DFT results

## tantalum nitride (Ta4N5) (space group I4/m), Zn_i diffusion
RPBE on r2SCAN geometries results
remark: not checked against measurements
energy barrier for migration parallel to [001]: 4.76 eV
upper-bound activation energy for migration in three dimensions: 4.84 eV
formation energy of the highest transition state for Zn migration, referenced to bulk Zn: 7.35 eV

## diffusion of the pair of substitutional Cl and a vacancy on Al sites along the Σ5 (310)[001] symmetric tilt grain boundary in CsCl-type RhAl
PBEsol results
remark: not checked against measurements
migration activation energy Ea,m parallel to [001]: 1.73 eV
migration activation energy Ea,m parallel to [1-30]: 4.80 eV
lowest-direction migration energy relative to bulk: -0.42 eV
migration barrier in the easiest direction minus the bulk's, plus the segregation energy: -2.90 eV

## molybdenum monocarbide (MoC) (space group P-6m2), Mn diffusion by exchange with a vacancy, on the Mo sublattice, in a pair with one Mo vacancy
RPBE on r2SCAN geometries results
remark: not checked against measurements; activation energies built on it missed their lab check
barrier to migration parallel to the (001) plane: 2.96 eV
upper-bound activation energy for migration in three dimensions: 3.27 eV
energy of the highest solute–vacancy exchange transition state above the lowest-energy solute–vacancy pair: 2.45 eV

## diffusion of the pair of substitutional Cl and a vacancy on N sites along the Σ7 (21-30) twin boundary in WC-type TaN
RPBE results
remark: not checked against measurements
migration activation energy Ea,m parallel to [0001]: 3.50 eV
migration activation energy Ea,m parallel to [4-510]: 5.82 eV

## rutile germanium dioxide (space group P42/mnm), Br_i diffusion, path: the lowest for long-range travel, charge -1
PBEsol results
remark: not checked against measurements
Em: 0.80 eV

## diffusion of the pair of substitutional Pt and a vacancy on Ni sites along the Σ5 (310)[001] symmetric tilt grain boundary in CsCl-type NiAl
r²SCAN results
remark: not checked against measurements; a path might leave an antisite behind; a lower path may exist
migration activation energy Ea,m parallel to [1-30]: 3.10 eV
lowest-direction migration energy relative to bulk: -1.24 eV
migration barrier in the easiest direction minus the bulk's, plus the segregation energy: -1.83 eV

## iridium monosilicide (IrSi) (space group Pnma), Au_i diffusion, cell setting with b < a < c
r²SCAN results
remark: not checked against measurements
energy barrier for migration parallel to [010]: 1.52 eV
Em (3D): 2.37 eV
formation energy of the highest transition state for Au migration, referenced to bulk Au: 4.31 eV
true interstitial energy above the ground-state configuration on a host lattice site: 1.19 eV
activation energy for migration as a true interstitial, with no stop on a host atom's site: 2.29 eV

## Ru2Al3 (space group I4/mmm), Zr migration by the vacancy mechanism, starting from Zr on Ru's site and a vacancy of Ru, whose lowest pair has Zr moved to Al's site
optB86b-vdW on r2SCAN geometries results
remark: not checked against measurements; activation energies built on it missed their lab check
barrier to migration parallel to the (001) plane: 2.88 eV
upper-bound activation energy for migration in three dimensions: 6.47 eV
energy of the highest solute–vacancy exchange transition state above the lowest-energy solute–vacancy pair: 2.88 eV

## the Pd vacancy on Si-terminated MnP-type PdSi(011), ideal cut, lowest-energy termination
PBEsol results
remark: the same calculation in r2SCAN missed its lab check on pure metals' adatoms; its lowest form is Si vacancy plus Si on Pd's site; a lower path may exist; this ideal face wouldn't be stable in equilibrium
barrier height for migration along the [100] direction: 1.14 eV
effective diffusion barrier along [100], formation energy plus migration barrier, stoichiometric crystal at 300 °C: 1.56 eV
energy difference ΔE (saddle point minus unreconstructed defect) for the [100] migration path: 0.96 eV
barrier height for migration crosswise to [100]: 1.07 eV
Q⊥ (E_f + Em) for diffusion perpendicular to [100], stoichiometric crystal at 300 °C: 1.49 eV
transition-state energy relative to the unreconstructed defect for migration perpendicular to [100]: 0.89 eV

## diffusion of the pair of substitutional B and a vacancy on Si sites along the (211) twin boundary in C11b MoSi2
RPBE results
remark: not checked against measurements; may depend on the cell's width
migration activation energy Ea,m parallel to [1-20]: 1.51 eV
migration activation energy Ea,m parallel to [21-5]: 1.51 eV
lowest-direction migration energy relative to bulk: 0.95 eV

## niobium diboride (NbB2) (space group P6/mmm), Fe diffusion by exchange with a vacancy, on the Nb sublattice, in a pair with one Nb vacancy
optB86b-vdW on r2SCAN geometries results
remark: not checked against measurements; an upper bound; activation energies built on it missed their lab check
barrier to migration parallel to the (001) plane: 4.54 eV
upper-bound activation energy for migration in three dimensions: 6.33 eV
energy of the highest solute–vacancy exchange transition state above the lowest-energy solute–vacancy pair: 1.42 eV

## RuTi (space group Pm-3m), Zn migration by the vacancy mechanism, on Ru's site, paired with a vacancy of Ru
PBEsol on r2SCAN geometries results
remark: not checked against measurements; an upper bound; activation energies built on it missed their lab check
Em (3D): 4.07 eV
energy of the highest solute–vacancy exchange transition state above the lowest-energy solute–vacancy pair: 3.36 eV

## HfN (space group Fm-3m), Fe migration by the interstitial mechanism
r²SCAN results
remark: not checked against measurements
Em (3D): 0.21 eV
formation energy of the highest transition state for Fe migration, referenced to bulk Fe: 7.74 eV
true interstitial energy above the ground-state configuration on a host lattice site: 0.10 eV
activation energy for migration as a true interstitial, with no stop on a host atom's site: 0.11 eV

## diffusion of the O self-interstitial along the (01-12) twin boundary in corundum Al2O3, charge -2
DD-PBE0 results
remark: the same calculation in r2SCAN missed its lab check; no finite-size charge correction
migration activation energy Ea,m parallel to [2-1-10]: 1.08 eV
migration activation energy Ea,m parallel to [01-1-1]: 0.47 eV
lowest-direction migration energy relative to bulk: -0.04 eV

## ZrB2 (space group P6/mmm), Os migration by the interstitial mechanism
RPBE on r2SCAN geometries results
remark: not checked against measurements
barrier to migration parallel to the (001) plane: 3.16 eV
upper-bound activation energy for migration in three dimensions: 3.67 eV
true interstitial energy above the ground-state configuration on a host lattice site: 2.64 eV
activation energy for migration as a true interstitial, with no stop on a host atom's site: 0.76 eV

## nickel disilicide (NiSi2) (space group Fm-3m), Y diffusion by exchange with a vacancy, on the Ni sublattice, in a pair with one Ni vacancy
PBEsol on r2SCAN geometries results
remark: not checked against measurements; activation energies built on it missed their lab check
Em (3D): 3.30 eV
energy of the highest solute–vacancy exchange transition state above the lowest-energy solute–vacancy pair: 3.18 eV

## RuSi (space group Pm-3m), Mo migration by the interstitial mechanism
optB86b-vdW on r2SCAN geometries results
remark: not checked against measurements; a lower path may be missing
Em (3D): 1.15 eV
formation energy of the highest transition state for Mo migration, referenced to bulk Mo: 8.45 eV
activation energy for migration as a true interstitial, with no stop on a host atom's site: 0.40 eV

## 3C-silicon carbide, vacancy-assisted diffusion of substitutional P on Si sites, path: the lowest for long-range travel, charge 0
PBEsol results
remark: not checked against measurements
Em: 5.15 eV

## platinum dialuminide (PtAl2) (space group Fm-3m), Mn diffusion by exchange with a vacancy, on the Al sublattice, in a pair with one Al vacancy
optB86b-vdW on r2SCAN geometries results
remark: not checked against measurements; activation energies built on it missed their lab check
Em (3D): 0.88 eV
energy of the highest solute–vacancy exchange transition state above the lowest-energy solute–vacancy pair: 0.72 eV

## TiSi2 (space group Fddd), Mg migration by the interstitial mechanism, axes a < b < c
RPBE on r2SCAN geometries results
remark: not checked against measurements
energy barrier for migration parallel to [101]: 0.59 eV
true interstitial energy above the ground-state configuration on a host lattice site: 0.52 eV

## OsAl (space group Pm-3m), Li migration by the vacancy mechanism, on Al's site, paired with a vacancy of Al
PBEsol on r2SCAN geometries results
remark: not checked against measurements; a lower, disordered structure isn't counted; a lower path may be missing; activation energies built on it missed their lab check
Em (3D): 3.31 eV
energy of the highest solute–vacancy exchange transition state above the lowest-energy solute–vacancy pair: 3.31 eV

## vanadium nitride (VN) (space group P-6m2), Si diffusion by exchange with a vacancy, on the N sublattice, in a pair with one N vacancy
optB86b-vdW on r2SCAN geometries results
remark: not checked against measurements; a structure wasn't relaxed in its final electronic state; an upper bound; activation energies built on it missed their lab check
barrier to migration parallel to the (001) plane: 3.52 eV
upper-bound activation energy for migration in three dimensions: 4.68 eV
energy of the highest solute–vacancy exchange transition state above the lowest-energy solute–vacancy pair: 1.61 eV

## dinickel silicide (Ni2Si) (space group Pnma), Pt diffusion by exchange with a vacancy, substitutional on the Ni site, paired with a Ni vacancy, b < a < c setting
PBEsol on r2SCAN geometries results
remark: not checked against measurements; activation energies built on it missed their lab check
energy barrier for migration parallel to [010]: 1.38 eV
upper estimate of the hopping barrier for two-dimensional migration within the (100) plane: 1.38 eV
upper-bound activation energy for migration in three dimensions: 1.84 eV
energy of the highest solute–vacancy exchange transition state above the lowest-energy solute–vacancy pair: 1.10 eV

## diffusion of the interstitial O along the coincidence interface of NiAl(110) with two sheets of graphene, near-coincidence match of 9:20 surface cells, in-plane rotation 30°, misfit accommodated by straining graphene 0.8% and -1.2%
r2SCAN+rVV10 results
remark: the same calculation in r2SCAN missed its lab check; an idealized interface
migration activation energy Ea,m parallel to [001]: 0.97 eV
migration activation energy Ea,m parallel to [1-10]: 0.96 eV
lowest-direction migration energy relative to bulk: 0.90 eV
migration barrier in the easiest direction minus the bulk's, plus the segregation energy: -1.73 eV

## rhombohedral LaAlO3 (space group R-3c), Be migration by the interstitial mechanism, path: the lowest for long-range travel, charge +2
r²SCAN results
remark: not checked against measurements
Em: 1.11 eV

## CaF2 (space group Fm-3m), Ga migration by the interstitial mechanism, path: the lowest for long-range travel, charge +1
PBEsol results
remark: not checked against measurements
Em: 1.74 eV

## tantalum nitride (Ta4N3) (space group I4/mmm), Ti_i diffusion, vacancy-ordered rock-salt structure
r²SCAN results
remark: not checked against measurements; the ideal crystal is unstable in this method
barrier to migration parallel to the (001) plane: 2.62 eV
Em (3D): 2.64 eV
formation energy of the highest transition state for Ti migration, referenced to bulk Ti: 9.50 eV

## Al3Sc (space group Pm-3m), Y migration by the vacancy mechanism, starting from Y on Al's site and a vacancy of Al, whose lowest pair has Y moved to Sc's site
r²SCAN results
remark: not checked against measurements; activation energies built on it missed their lab check
Em (3D): 1.76 eV
energy of the highest solute–vacancy exchange transition state above the lowest-energy solute–vacancy pair: 1.76 eV

## zincblende boron nitride, Fe_i diffusion, path: the lowest for long-range travel, charge 0
PBEsol results
remark: not checked against measurements
Em: 1.14 eV

## Zr (space group P63/mmc), Mg migration by the vacancy mechanism, on Zr's site, paired with a vacancy of Zr
optB86b-vdW on r2SCAN geometries results
remark: not checked against measurements
barrier to migration parallel to the (001) plane: 0.67 eV
upper-bound activation energy for migration in three dimensions: 0.67 eV
energy of the highest solute–vacancy exchange transition state above the lowest-energy solute–vacancy pair: 0.69 eV
binding energy of the solute–vacancy pair (positive values mean binding): 0.03 eV

## aluminum (Al) (space group Fm-3m), Co diffusion by exchange with a vacancy, on the Al sublattice, in a pair with one Al vacancy
r²SCAN results
remark: not checked against measurements
Em (3D): 1.32 eV
energy of the highest solute–vacancy exchange transition state above the lowest-energy solute–vacancy pair: 1.32 eV
binding energy of the solute–vacancy pair (positive values mean binding): -0.02 eV

## diffusion of the pair of substitutional As and a vacancy on Si sites along the coincidence interface of tetragonal MoSi2(110) with Si-terminated 3C-SiC(111), 4:9 coincidence cell, rotation angle 0.1°, SiC strained by -2% and -2.3%
RPBE results
remark: the same calculation in r2SCAN missed its lab check; an idealized interface
migration activation energy Ea,m parallel to [-111]: 1.54 eV
in-plane migration barrier perpendicular to [-111]: 1.54 eV
lowest-direction migration energy relative to bulk: 0.71 eV
migration barrier in the easiest direction minus the bulk's, plus the segregation energy: -0.15 eV